Simulation summary

compound & space group & case & theory & remark & result \\
\hline
Ca2Ru2O7 & I4_1/amd & Se replacing O (next to 4 Ca), 1-in-28 replacement & vdW-DF3-opt2 & - & D(E) averaged from about 0.4 eV below to about 0.4 eV above EF 0.571 states/eV per atom \\
YAlGeO5 & Pbam & Mg substituting for Al, 1 in 4 & PBEsol & - & net spin magnetization integrated over the cell 0.977 μ_B; largest single-site spin moment (m_max) 0.295 μ_B \\
TiSi4TaC6 & P3m1 & - & PBEsol & - & D(E) averaged from about 0.4 eV below to about 0.4 eV above EF 0.178 states/eV per atom \\
CoTeBr & C2/m & - & TM & - & computed widest band gap in the vicinity of the Fermi level 0.689 eV; computed ε(lowest unoccupied) − ε(highest occupied) 0.689 eV \\
Co2NiGa3 & P4/mmm & - & PET-OMat-S (machine-learned potential) & - & average volume per atom 12.1 Å³/atom \\
In2Al3Sb5 & I-4m2 & (100) surface, 4.5 Å film & r2SCAN+SOC & doubtful: it includes the strain energy of another functional's geometry & surface formation energy 0.47 J m⁻² \\
TiPdSi & Pnma & (001) face, 7.4-Å-thick slab & MACE-MPA-0 (machine-learned potential) & - & surface formation energy 2.02 J m⁻² \\
SrNi2Ge2 & I4/mmm & - & PET-OMat-S (machine-learned potential) & - & E_form -0.51 eV per atom \\